Calculated properties

When ordered K1.5Li1.5P0.5As0.5 (R3m, rhombohedral) is calculated with r²SCAN, the computed band gap is 1.6 eV.